[ωB97X-D3(BJ)] gaseous W(CO)4(PH3), name: tetracarbonyl(phosphine)tungsten: maximum bond angle θ(C-W-P) = 179 deg